First-principles data

1. bare Ru(0001), reaction FC6H4NH2 → C6H5FN* + H* (by N-H scission), 1.01 nm² cell, gas at 10 Pa: transition-state theory on optB88-vdW//r2SCAN+rVV10 (remark: r2SCAN+rVV10 missed its lab check on sticking probabilities; assumes that the H is carried off; with estimated vibrations) log10 of the net turnover frequency in s⁻¹ at 150 °C, neglecting competing reactions 3.5, log10 of the net turnover frequency in s⁻¹ at 250 °C, neglecting competing reactions 4.3, log10 of the net turnover frequency in s⁻¹ at 350 °C, neglecting competing reactions 4.3, log10 of the net turnover frequency in s⁻¹ at 450 °C, neglecting competing reactions 4.3
2. gas-phase dissociative electron attachment e⁻ + SbCl2(NMe2) → SbCl(NMe2)⁻ + Cl: CCSD(T)//ωB97X-D3(BJ) (remark: not checked against measurements) thermodynamic threshold (T = 0 K) 1.91 eV